DFT results

formula & case & functional & remark & log10 of the prefactor of the reaction from the adsorbed state in s⁻¹ (250 °C) & log10 of the rate constant of the reaction from the adsorbed state in s⁻¹ (250 °C) \\
\hline
bare W(110) surface & reaction [C2H3O2]* + MoO2(acac)2 → acac* + [C2H3O2]MoO2(acac)* (MoO2(acac)2 = bis(acetylacetonato)dioxomolybdenum) at a full inhibitor layer of acetic acid (bound by AcOH → C2H3O2* + ½ H2; 7.4 per nm²), A = 1.48 nm², P = 10 Pa & transition-state theory on r²SCAN+rVV10 & not checked against measurements; a surface atom is drawn up, over an unknown barrier; from a constrained structure, not a true saddle; with estimated vibrations & 8.8 & -56.8 \\
amorphous HfO2 slab terminated by 6.7 F per nm² & reaction [C6H7N]* + HfCl4 → [C6H7N]·HfCl4 at a full inhibitor layer of aniline (bound by aniline → aniline*; 3.3 per nm²), less one molecule per cell,, A = 1.19 nm², P = 10 Pa & transition-state theory on r²SCAN+rVV10 & not checked against measurements; one patch of a glass that a learned potential made; the slab has a lower form; with estimated vibrations & 13.1 & 1.2 \\
bare TiN(100) surface & reaction [C9H15N2]* + Ru(tmm)(CO)3 → [C9H15N2]Ru(tmm)(CO)2* + CO (Ru(tmm)(CO)3 = tricarbonyl(trimethylenemethane)ruthenium) at a full inhibitor layer of 1,3-diisopropylimidazol-2-ylidene (bound by IiPr → C9H15N2* + ½ H2; 1.7 per nm²), A = 1.78 nm², P = 10 Pa & transition-state theory on r²SCAN+rVV10 & not checked against measurements; from a constrained structure, not a true saddle; its electronic state is in doubt; with estimated vibrations & 13.1 & -33.1 \\
amorphous SiO2 with 4.1 OH per 100 Å² of surface & reaction O-[C3H9Si]* + ZrCp(NMe2)3 → O-Zr(C5H5)(NMe2)2* + [C3H9Si]NMe2 (ZrCp(NMe2)3 = (cyclopentadienyl)tris(dimethylamido)zirconium) at a full inhibitor layer of (dimethylamino)trimethylsilane (bound by SiMe3(NMe2) + H* → SiC3H9* + C2H7N; 2.8 per nm²), less one molecule per cell,, A = 1.45 nm², P = 10 Pa & transition-state theory on r²SCAN+rVV10 & not checked against measurements; a higher saddle may lie on the way; from a constrained structure, not a true saddle; one patch of a glass that a learned potential made; the slab has a lower form; with estimated vibrations & 11.7 & -14.2 \\
bare Cu(111) surface & reaction HfCl4 → HfCl3* + Cl* at a full inhibitor layer of octylphosphonic acid (bound by OctPO3H2 → PC8H18O3* + ½ H2; 5.4 per nm²), less one molecule per cell,, A = 1.48 nm², P = 10 Pa & transition-state theory on r²SCAN+rVV10 & not checked against measurements; from a constrained structure, not a true saddle; the inhibitors move aside, over an unknown barrier; the reference layer relaxed to a lower form; the top may be a constrained point on the way into the layer; with estimated vibrations & 13.1 & -0.1 \\
bare Ru(0001) surface & reaction Ru(tmm)(CO)3 → C7H5O3Ru* + H* (by C-H scission; Ru(tmm)(CO)3 = tricarbonyl(trimethylenemethane)ruthenium) at a full inhibitor layer of 1,2-ethanedithiol (bound by ethanedithiol → C2H5S2* + ½ H2; 3.2 per nm²), A = 1.57 nm², P = 10 Pa & transition-state theory on r²SCAN+rVV10 & not checked against measurements; with estimated vibrations & 12.5 & 2.3 \\
0.50 ML O/Mo(110) in the (2×1) phase (3-fold hollow sites) & reaction [C6H5N]H* + Hf(NMe2)4 → [C6H5N]Hf(NMe2)3* + HNMe2 (Hf(NMe2)4 = tetrakis(dimethylamido)hafnium) at a full inhibitor layer of aniline (bound by aniline → C6H6N* + ½ H2; 3.9 per nm²), less one molecule per cell,, A = 1.82 nm², P = 10 Pa & transition-state theory on r²SCAN+rVV10 & not checked against measurements; from a constrained structure, not a true saddle; with estimated vibrations & 7.8 & -7.6 \\